compound	space group	case	theory	mean ε_trans [%]
LiIn5S4Se4	P-42m	-1% uniaxial strain along [110]	r²SCAN	0.290
calcite-type indium borate	-	-1% uniaxial strain along [1-100]	r²SCAN	0.366
MnFe6Ge6	P6/mmm	+1% uniaxial strain along [11-20]	r²SCAN	-0.212
Sr4Zr3O10	I4/mmm	+2% uniaxial strain along [110]	r²SCAN	-0.541